Computed values

Calculations on the Zr_Hf-Ta_Hf complex in ferroelectric orthorhombic HfO2 with HSE06 hybrid DFT (remark: some electrons of Ta_Hf–Zr_Hf(-5) may be the host's own; Ta_Hf–Zr_Hf(-5) may not be converged; some electrons of Ta_Hf(-4) may be the host's own) yield a binding energy (positive if they attract) (Ta_Hf(-4) + Zr_Hf(-1) → Ta_Hf–Zr_Hf(-5)) of 0.22 eV.